[r2SCAN meta-GGA] Cu (space group Fm-3m), Ru-Ru pair (Ru on Cu's site), 108-site supercell, 2.42 Å apart, on lattice sites 2.53 Å apart, sharing 4 host neighbours: excess relaxation volume of the pair over the two separated defects combined = 0.0 Å3, max. displacement of a matrix atom = 0.09 angstrom, partial charge on ruthenium from Bader analysis = -0.19 e, shortest Ru-Cu interatomic distance = 2.57 angstrom, off-centre shift of ruthenium relative to its lattice site = 0.05 angstrom
[r2SCAN meta-GGA] cubic aluminum (space group Fm-3m, #225), Ta_Al-O_i pair, 108-site supercell, 4.31 Å apart, sharing 1 host neighbour, O beside 4 Al: excess relaxation volume of the pair over the two separated defects combined = 0.6 Å3, max. displacement of a matrix atom = 0.16 angstrom, partial charge on tantalum from Bader analysis = -1.03 e, shortest Ta-Al interatomic distance = 2.72 angstrom, off-centre shift of tantalum relative to its lattice site = 0.01 angstrom, partial charge on oxygen from Bader analysis = -1.86 e
[r2SCAN meta-GGA] hexagonal ruthenium (space group P6_3/mmc, #194), complex formed by two interstitial hydrogen atoms, 96-site supercell, 4.70 Å apart, sharing no host neighbours, each H beside 6 Ru: excess relaxation volume of the pair over the two separated defects combined = -0.1 Å3, max. displacement of a matrix atom = 0.04 angstrom, partial charge on hydrogen from Bader analysis = -0.20 e, shortest H-Ru interatomic distance = 1.93 angstrom
[r2SCAN meta-GGA] cubic iridium (space group Fm-3m, #225), Ti_Ir-N_i pair, 108-site supercell, 3.22 Å apart, sharing 2 host neighbours, N beside 4 Ir: excess relaxation volume of the pair over the two separated defects combined = 0.1 Å3, max. displacement of a matrix atom = 0.24 angstrom, partial charge on titanium from Bader analysis = 1.58 e, shortest Ti-Ir interatomic distance = 2.69 angstrom, off-centre shift of titanium relative to its lattice site = 0.03 angstrom, partial charge on nitrogen from Bader analysis = -0.86 e
[r2SCAN meta-GGA] tetragonal copper dialuminide (space group I4/mcm, #140), complex formed by two interstitial carbon atoms, θ phase structure, 96-site supercell, 5.16 Å apart, sharing no host neighbours, each C beside 4 Al: excess relaxation volume of the pair over the two separated defects combined = 0.0 Å3, max. displacement of a matrix atom = 0.30 angstrom, C QTAIM charge (lower of 2 unique values) = -2.64 e, q_Bader(C), higher of 2 distinct values = -2.62 e, d_min(C–Al), lower of 2 distinct values = 1.94 angstrom, nearest-neighbor C–Al distance (larger of 2 distinct values) = 1.95 angstrom
[r2SCAN meta-GGA] cubic molybdenum (space group Im-3m, #229), Al_Mo-O_i pair, 108-site supercell, 2.57 Å apart, sharing 2 host neighbours, O beside 5 Mo: excess relaxation volume of the pair over the two separated defects combined = 0.5 Å3, max. displacement of a matrix atom = 0.35 angstrom, partial charge on aluminum from Bader analysis = 1.06 e, shortest Al-Mo interatomic distance = 2.70 angstrom, off-centre shift of aluminum relative to its lattice site = 0.11 angstrom, partial charge on oxygen from Bader analysis = -1.28 e